Simulation summary

crystal	space group	functional	E_form [eV per atom]
Ge1 In1 Sr1	C2/m	SevenNet-0 (machine-learned potential)	-0.49